compound; symmetry; case; method; remark; result
step CH3CH(CH3)OH* → CH3CH(CH3)O* + H* on TMM-precovered Ru(0001) (2.9 TMM/nm²); -; 1.02 nm² cell, tmm: trimethylenemethane; harmonic transition-state theory on rev-vdW-DF2; "this method missed its lab check on clean surfaces' barriers; may be too fast, as any rise to the separated fragments isn't counted"; "log10 k_fwd (s⁻¹) at 200 °C 3.2; log10 k_fwd (s⁻¹) at 300 °C 4.5; log10 k_fwd (s⁻¹) at 400 °C 5.4; log10 of the reactive uptake coefficient at 300 °C, excluding site blocking by the layer -8.5"
Ti; P63/mmc; close-packed steps (A and B in turn) on the (0001) surface, unreconstructed, one layer high, from the vicinal (01-16) surface with terraces 7.5 Å wide, with two sorts of step in turn, for the Ti atom with 10 neighbours within 3.41 Å; GGA-PBEsol; -; "outward displacement from the bulk position normal to the vicinal surface -0.04 Å; average bond length change relative to bulk -0.3 %; centroid of the occupied d-projected DOS with respect to E_F -1.12 eV"
a-Al2O3 on a-InGa3Zn2O8; -; "Zn atom (bonded to 4 O at 2.00 to 2.05 Å; bonded to the added O; 5.9 Å into the amorphous InGa3Zn2O8 from the interface) at interstitial O (charge -2; 6.5 Å into the amorphous InGa3Zn2O8 from the interface) in a stack"; r²SCAN ΔSCF on HSE06 geometries; "atoms' shifts narrowly missed their lab check; one small model of the interface; includes a wider rearrangement of the stack; atoms move off their sites"; Zn 2p binding energy shift relative to the average inside the defect-free amorphous InGa3Zn2O8 -0.04 eV
AlH(CH3)2 adsorbed on Al/Sc-terminated Al3Sc(111) precovered with 4.3 N(CH3)2 per nm²; -; 1.16 nm² cell; r²SCAN+rVV10//rev-vdW-DF2; "the same calculation in rev-vdW-DF2 missed its lab check on clean surfaces; an adsorbed state may be short-lived; it binds differently on the clean surface"; change in adsorption energy relative to the clean surface (positive = weaker binding) 0.14 eV
initially adsorbate-free monoclinic HfO2(-111) after uptake of 10.7 HBr per nm²; -; removal of one surface atom as H2O(g), 1.31 nm² cell; rev-vdW-DF2//r²SCAN+rVV10; "not checked against measurements; a rebuilt layer, which a real surface needn't reach; an upper bound"; ΔE_rem (minimum over sites found, any ligands supplied by the surface) 1.03 eV
vacancy-compensated Mg-doped Pca2₁ Hf0.25Zr0.75O2, Mg on 6.25% of cation sites and vacancies on 3.12% of O sites; -; stress-free, one quasi-random Zr23Hf7Mg2O62 cell, uniform polarization reversal with oxygen crossing the cation planes, through Pbcm; DFT-LDA; not checked against measurements; "energy barrier to polarisation reversal, ΔE_b 145.8 meV per formula unit; energy of the switched state relative to the initial state, with the dopant sites unchanged 16.0 meV per formula unit; P_s = ΔP/2 along the c axis 69.6 μC/cm²"
Ta2C; P-3m1; vanadium hopping between interstitial positions; r²SCAN; not checked against measurements; "barrier to migration parallel to the (001) plane 2.88 eV; upper-bound activation energy for migration in three dimensions 4.25 eV; highest saddle-point energy along the V diffusion path relative to bulk V 8.57 eV"
hexagonal La2O3; -; B at an interstitial site, in the lowest form on its migration path; GGA-PBEsol; "a rival form or path lies close; not checked against measurements"; "trace of the relaxation volume tensor for q = -1, E_F at the VBM 24.8 Å3; trace of the relaxation volume tensor for q = -1, E_F at the CBM 24.5 Å3"
NH2- and NH-covered beta-phase Si3N4(0001) (6.0 and 6.0 per nm², respectively); -; "C atom (in a molecule with no bond to the surface; bonded to 2 H and 2 C) of intact adsorbed (2,4-dimethylpentadienyl)(ethylcyclopentadienyl)ruthenium, coverage 0.67 per nm²"; r²SCAN+rVV10; -; "length of the shortest carbon–hydrogen bond 1.09 Å; longest C–H bond 1.10 Å; shortest C–C bond length 1.50 Å; largest bonded C–C distance 1.53 Å; Δz above the uppermost heavy atom of the adsorbate-free surface 3.6 Å"
the gas-phase dissociation OsCp2 → OsCp + Cp; -; -; CCSD(T)//ωB97X-D3(BJ); "not checked against measurements; a structure keeps a stray imaginary mode"; bond dissociation energy D_0 6.68 eV
B3 AlP; -; Br substituting for P; HSE; "a less sure level; may be too deep"; "E(+2/+1) - E_VBM 1.83 eV; E_CBM - E(+2/+1) 0.46 eV; E(+1/0) - E_VBM 2.18 eV; E_CBM - E(+1/0) 0.11 eV"
GaN; -; complex of Sn substituting for Ga and Ca substituting for Ga, charge +1, spin 1/2, about C1 symmetry, nucleus: N with 4 Ga at 1.92 to 1.96 Å, 2.87 Å from the atom with the most spin; HSE; -; net p-electron spin within the atom's projector augmented-wave sphere 0.045 electrons
gaseous IrI3; -; name: iridium triiodide; binary-encounter-Bethe (BEB) theory on G0W0 levels//ωB97X-D3(BJ); "not checked against measurements; a ground state's spin is unsure"; "⟨σ_ion v⟩ for Maxwellian electrons at kT_e = 2 eV 1.6e-15 m³/s; ⟨σ_ion v⟩ for Maxwellian electrons at kT_e = 3 eV 1e-14 m³/s; ⟨σ_ion v⟩ for Maxwellian electrons at kT_e = 5 eV 5.2e-14 m³/s; ⟨σ_ion v⟩ for Maxwellian electrons at kT_e = 10 eV 2.2e-13 m³/s"
zircon-type HfSiO4; -; complex of Ti substituting for Hf and P substituting for Si, charge 0, spin 1/2, about C2v symmetry, nucleus: O with 1 P at 1.52 Å, 1 Hf at 2.16 Å and 1 Ti at 2.62 Å, 2.62 Å from the atom with the most spin, mean of 2 alike; r²SCAN on HSE06 geometries; in a test radical the isotropic part was over 25% off the all-electron value; "isotropic hyperfine parameter a for ¹⁷O -15.2 MHz; ¹⁷O anisotropic HFCC A_aniso (A∥ = A_iso + 2A_aniso) -1.36 MHz"
pre-reactive complex for gas-phase ligand exchange between NbI5 and Al(C2H5)3 to form Nb(C2H5)I4 and Al(C2H5)2I; -; singlet; ωB97X-D3(BJ); -; "d(Nb–I) for the bond broken by the reaction 2.76 Å; Nb-I Mayer bond order (bond broken by the reaction) 0.95; d(Al–C) for the bond broken by the reaction 1.99 Å; Al-C Mayer bond order (bond broken by the reaction) 0.90; Nb–C distance (bond formed in the reaction) 2.95 Å; Mayer bond order of the Nb–C bond formed in the reaction 0.25"
Si in place of one Ti atom 4.2 Å below the TiN(100) surface; -; -; RPBE on rescaled rev-vdW-DF2 geometries; "the same calculation in rev-vdW-DF2 missed its lab check on pure metals; run without spin, though it may be magnetic"; Si_Ti defect formation energy with chemical potentials from solid Si and solid Ti 3.72 eV
elementary reaction Mo(C6H6)2(ads) → Mo(cyclo[CCHCHCHCHCH])(C6H6)(ads) + H(ads) on Mo(321) bearing 1.2 pre-adsorbed C6H6 per nm²; -; 1.67 nm² cell; harmonic transition-state theory on r²SCAN+rVV10//rev-vdW-DF2; "the same calculation in rev-vdW-DF2 missed its lab check on clean surfaces' barriers; DFT didn't follow the whole path; may be too fast, as any rise to the separated fragments isn't counted"; log10 of the reactive uptake coefficient at 300 °C, excluding site blocking by the layer 0.0
reaction Rh(MeCp)* + O* → Rh(cyclo[C(CH2)CHCHCHCH])* + OH* on Rh(111); -; -; harmonic transition-state theory on RPBE//rev-vdW-DF2; "an adsorbate's ring lies on the surface, and has nearly left its metal; the barrier may be too low, as DFT didn't follow the whole path"; log10 of the reverse rate constant in s⁻¹ at 300 °C, per site at unit coverages 11.5
alpha-Al2O3; R-3c; Pd on Al's site, charge -1, spin 1, about C3 symmetry, nucleus: Al with 6 O at 1.79 to 2.01 Å, 3.22 Å from the atom with the most spin, mean of 3 alike; r²SCAN on HSE06 geometries; -; "e²qQ/h of ²⁷Al -4.83 MHz; site spin magnetisation (Voronoi-cell integration) 0.001 electrons"
amorphous In-Ga mixed oxide with a molar In-to-Ga ratio of 2:1; -; "O atom (bonded to 2 In and 1 Ga; 2.66 Å from the defect) at an O vacancy holding two H (charge +2; as one H on metal and a hydroxyl; the missing O was bonded to 2 In and 2 Ga; nearest metals Ga at 1.9 Å, In at 2.2 Å, In at 2.3 Å, Ga at 3.3 Å and Ga at 3.5 Å)"; LAK on r²SCAN geometries; "such values missed their lab check; a learned potential made the glass"; oxygen-17 quadrupolar coupling C_Q 5.05 MHz
Cu; Fm-3m; ordered alloy with Si on 1 of 16 Cu sites, neutral Cu15Si cell of symmetry Im-3m, in tension along [110], other stresses relaxed; r²SCAN; -; "lateral strain ε_lat parallel to [001] at 1% axial extension -0.9 %; lateral strain ε_lat parallel to [001] at 2.5% axial extension -2.2 %; lateral strain ε_lat parallel to [001] at 5% axial extension -4.6 %; lateral strain ε_lat parallel to [001] at 6.2% axial extension -5.9 %; lateral strain ε_lat parallel to [001] at 6.9% axial extension -6.6 %; lateral strain ε_lat parallel to [001] at 7.5% axial extension -7.3 %"
bare TiO2 anatase (101) surface; -; F atom (bonded to Xe) of intact adsorbed XeF2, coverage 0.86 per nm²; r²SCAN ΔSCF on r²SCAN+rVV10 geometries; "not checked against measurements; at best metastable, as a reacted form is lower; less sure, as electrons probably drifted into a level that the hole pulls down"; "F 1s core-electron binding energy shift (ΔCEBE) relative to F bound to Xe in an isolated XeF2 molecule -0.40 eV; F 1s core-level shift minus its initial-state part, relative to F bonded to Xe in gas-phase XeF2 -1.65 eV"
α-cristobalite SiO2(101) slab with 4.9 single Si–OH groups per square nanometer of surface; -; "reaction O-WF5* + H2S → O-WF4(SH)* + HF (co-reactant's ligand exchange; following O-H* + WF6 → O-WF5* + HF; the grafted W is bonded to one O of the surface), 1.63 nm² cell"; transition-state theory on HSE06-D3(BJ)//r²SCAN+rVV10 with a ωB97M-V cluster correction; "r2SCAN+rVV10 missed its lab check on barriers; a higher saddle may lie on the way"; "log10 of the reaction rate per free site (s⁻¹) from the gas phase at 1 Torr and 100 °C -11.6; log10 of the reaction rate per free site (s⁻¹) from the gas phase at 1 Torr and 200 °C -9.2; log10 of the reaction rate per free site (s⁻¹) from the gas phase at 1 Torr and 300 °C -7.7; log10 of the reaction rate per free site (s⁻¹) from the gas phase at 1 Torr and 400 °C -6.6; decadic logarithm of the unimolecular rate constant (s⁻¹) for reaction of the adsorbed complex at 100 °C -6.6; decadic logarithm of the unimolecular rate constant (s⁻¹) for reaction of the adsorbed complex at 200 °C -3.3"
TaN; P-6m2; Fe substituting for N; optB86b-vdW on r²SCAN geometries; "not checked against measurements; may not be converged with the cell's size"; Fe impurity formation energy, referenced to bulk Fe and N2 8.94 eV